First-principles data

formula; space group; case; theory; remark; result
monoclinic double perovskite strontium cobalt tungstate; -; for T = 300 K; r2SCAN+U; -; "phononic part of the thermal conductivity 3.4 W/m·K; k_L (no isotope scattering) 3.4 W/m·K; lattice thermal conductivity at a grain size of 100 nm 2.6 W/m·K; lattice thermal diffusivity α_L 1.3 mm²/s; C_V 2.66 MJ/(m³ K); heat-capacity-weighted relative anharmonic linewidth (% of phonon frequency) 2.7"
Sr2CaRhO6; P21/c; for T = 600 K; r²SCAN; -; "phononic part of the thermal conductivity 1.4 W/m·K; k_L (no isotope scattering) 1.4 W/m·K; lattice thermal conductivity at a grain size of 100 nm 1.3 W/m·K; lattice thermal diffusivity α_L 0.50 mm²/s; C_V 2.86 MJ/(m³ K); heat-capacity-weighted relative anharmonic linewidth (% of phonon frequency) 7.5"
KNaPrNbO5; P4/nmm; for T = 300 K; r²SCAN; -; "phononic part of the thermal conductivity 3.0 W/m·K; k_L (no isotope scattering) 3.0 W/m·K; lattice thermal conductivity at a grain size of 100 nm 2.2 W/m·K; lattice thermal diffusivity α_L 1.3 mm²/s; C_V 2.20 MJ/(m³ K); heat-capacity-weighted relative anharmonic linewidth (% of phonon frequency) 4.0"
LuY7O12; I212121; at 300 K; r²SCAN; -; "phononic part of the thermal conductivity 10 W/m·K; k_L (no isotope scattering) 10 W/m·K; lattice thermal conductivity at a grain size of 100 nm 4.9 W/m·K; lattice thermal diffusivity α_L 4.6 mm²/s; C_V 2.26 MJ/(m³ K); heat-capacity-weighted relative anharmonic linewidth (% of phonon frequency) 1.3"
Ba2Pd(AsO4)2; C2/m; for T = 300 K; r²SCAN; -; "a-axis lattice thermal conductivity 2.4 W/m·K; lattice contribution to the b-axis thermal conductivity 3.3 W/m·K; c-axis lattice thermal conductivity 2.3 W/m·K"
Ba2MnSi2O7; P-421m; at 300 K; r2SCAN+U; -; "phononic part of the thermal conductivity 2.5 W/m·K; k_L (no isotope scattering) 2.5 W/m·K; lattice thermal conductivity at a grain size of 100 nm 1.7 W/m·K; lattice thermal diffusivity α_L 1.3 mm²/s; C_V 1.92 MJ/(m³ K); heat-capacity-weighted relative anharmonic linewidth (% of phonon frequency) 2.7"
Ba2LuRuO6; Fm-3m; at 300 K; r²SCAN; -; "phononic part of the thermal conductivity 7.6 W/m·K; k_L (no isotope scattering) 7.6 W/m·K; lattice thermal conductivity at a grain size of 100 nm 5.2 W/m·K; lattice thermal diffusivity α_L 3.1 mm²/s; C_V 2.41 MJ/(m³ K); heat-capacity-weighted relative anharmonic linewidth (% of phonon frequency) 1.6"
LaMo3(BO3)4; R32; for T = 300 K; r2SCAN+U; -; "a-axis lattice thermal conductivity 2.7 W/m·K; lattice contribution to the b-axis thermal conductivity 2.7 W/m·K; c-axis lattice thermal conductivity 3.5 W/m·K"
CsTi2Cl7; P21/m; for T = 600 K; r2SCAN+U+rVV10; -; "phononic part of the thermal conductivity 0.48 W/m·K; k_L (no isotope scattering) 0.49 W/m·K; lattice thermal conductivity at a grain size of 100 nm 0.46 W/m·K; lattice thermal diffusivity α_L 0.32 mm²/s; C_V 1.53 MJ/(m³ K); heat-capacity-weighted relative anharmonic linewidth (% of phonon frequency) 7.9"
CuZn2MnS4; I-42m; for T = 300 K; r²SCAN; "metallic, and in good metals electrons carry most of the heat; the lattice part leaves out scattering by electrons, so may be too high"; "a-axis lattice thermal conductivity 15 W/m·K; lattice contribution to the b-axis thermal conductivity 15 W/m·K; c-axis lattice thermal conductivity 16 W/m·K"
Cs2CdTe2; Ibam; at 300 K; r2SCAN+rVV10; -; "a-axis lattice thermal conductivity 0.51 W/m·K; lattice contribution to the b-axis thermal conductivity 0.41 W/m·K; c-axis lattice thermal conductivity 0.96 W/m·K"
Y4O4S3; Amm2; for T = 600 K; r²SCAN; -; "a-axis lattice thermal conductivity 4.0 W/m·K; lattice contribution to the b-axis thermal conductivity 4.8 W/m·K; c-axis lattice thermal conductivity 1.9 W/m·K"